DFT results

tetragonal SnPbBa2O6 (space group P4/mmm), uniaxial [110] strain of +1% | r²SCAN | average lateral strain -0.220 %
trigonal Zn4S3Se (space group P3m1), uniaxial [11-20] strain of +1% | PBEsol | average lateral strain -0.301 %
ZnS (space group P3m1), -1.2% uniaxial strain along [0001] | PBEsol | average lateral strain 0.323 %
BaAlGeH (space group P3m1), -1.5% uniaxial strain along [0001] | PBEsol | average lateral strain 0.252 %
tetragonal Zr2GeSiO8 (space group I-4), uniaxial [001] strain of -2.4% | PBEsol | average lateral strain 0.608 %
Cd4SnSiO8 (space group I-4), -1.5% uniaxial strain along [001] | PBEsol | average lateral strain 0.593 %
rhombohedral ZnMg4O5 (space group R-3m), uniaxial [0001] strain of -1.5% | PBEsol | average lateral strain 0.300 %
wurtzite InP (space group P63mc), +1.6% uniaxial strain along [1-100] | PBEsol | average lateral strain -0.432 %
rhombohedral BiAg2PO6 (space group R3), uniaxial [0001] strain of -1.2% | LDA | average lateral strain 0.455 %
trigonal Sc2Ge2Te5 (space group P-3m1), uniaxial [1-100] strain of -1% | rev-vdW-DF2 | average lateral strain 0.236 %
tetragonal Zn2CuAg (space group P4/mmm), uniaxial [110] strain of +3% | PBE | average lateral strain -1.109 %
stishovite (SiO2) (space group P42/mnm), uniaxial [110] strain of -1.2% | PBE | average lateral strain 0.115 %
trigonal ZnCdO2 (space group P3m1), uniaxial [0001] strain of -3% | PBEsol | average lateral strain 1.301 %
Ti3VO8 (space group P-4m2), -1.6% uniaxial strain along [001] | PBE | average lateral strain 0.449 %
tetragonal ZnFeMn2C (space group P4/mmm), uniaxial [001] strain of -0.8% | PBE | average lateral strain 0.249 %
tetragonal Zr2HfN3 (space group I4/mmm), uniaxial [001] strain of +1.6% | PBEsol | average lateral strain -0.248 %